Within PET-OMAD-S (machine-learned potential), W2Mo3 [C2/m] is found to have an E_form of 0.00 eV per atom.

A Hf atom occupying a Ti lattice site in TiW [Cmmm] (1/16 substitution) was studied in PBE, where its mean density of states in a window of roughly ±0.4 eV centred on E_F equals 1.235 states/eV per atom.

the MgZn3O4(11-20) surface [P3m1] (film 8.1 angstroms in thickness) was studied in HSE03, where its electron affinity χ equals 3.75 eV.

Within r2SCAN+D3(BJ), a neutral Cu interstitial in Se [P3121] (27-atom cell, from the pure elements) (remark: doubtful: it includes the strain energy of another functional's geometry) is found to have a defect formation enthalpy ΔH_f of 1.58 eV.

A neutral C-on-Ge antisite (site 3 of 7) in Ge7C [P3m1] (32-atom cell) was studied in GFN1-xTB (tight binding), where its mean density of states in a window of roughly ±0.4 eV centred on E_F equals 0.166 states/eV per atom.

A Nb atom occupying a Mo lattice site (site 1 of 3) in TiMoN2 [P-6] (11.1% Nb-doped) was studied in PBEsol, where its mean density of states in a window of roughly ±0.4 eV centred on E_F equals 0.197 states/eV per atom.

the rocksalt KF(001) surface (film 21.2 angstroms in thickness) was studied in HSE06, where its calculated band gap E_g equals 6.73 eV. Measurements on bulk KF (NaCl structure, Fm-3m) find a band gap of 11.0 eV (approximate value).

the TeSe(100) surface [C2] (film 5.6 angstroms in thickness) was studied in PBE, where its surface energy equals 0.34 J/m^2.

Within PBE, the WIrO4(100) surface [Cmmm] (film 9.8 angstroms in thickness) (remark: doubtful: it includes the strain energy of another functional's geometry) is found to have a surface energy of 1.74 J/m^2.

AgCrTe2 [P-3m1] was studied in AM05, where its net magnetization equals 0.77 Bohr magnetons per atom.

Within PET-OMat-S (machine-learned potential), the Ni2Ge(10-10) surface [P63/mmc] (film 7.0 angstroms in thickness) is found to have a surface energy of 1.59 J/m^2.

Within PBE, a (010)-oriented film of Ta2O5 (thickness ≈ 13 Å) is found to have a calculated lowest direct bandgap of 1.757 eV.

the W2Si3Ge(010) surface [Amm2] (film 9.1 angstroms in thickness) was studied in r2SCAN+rVV10 (remark: doubtful), where its mean density of states in a window of roughly ±0.2 eV centred on E_F equals 0.432 states/eV per atom.

Within revPBE+D3, the NaH(110) surface [Fm-3m] (film 6.8 angstroms in thickness) is found to have a VBM depth below vacuum of 4.37 eV.

Within LDA, the Mg4CdO5(010) surface [Immm] (film 8.6 angstroms in thickness) is found to have a surface energy of 0.94 J/m^2.

Within PBE, the RuB2(100) surface [Pmmn] (film 5.7 angstroms in thickness) is found to have a mean density of states in a window of roughly ±0.2 eV centred on E_F of 0.356 states/eV per atom.